First-principles data

With PBEsol, we obtain for intermetallic WCoPt₂(100) surface (I4/mmm) (5.7 Å slab) a maximum spin magnetic moment on a single atom of 1.539 μB.
With HISS, we obtain for a sheet of CoC4N2H8O4 (C2/m) (1 layer) a maximum spin magnetic moment on a single atom of 2.720 μB.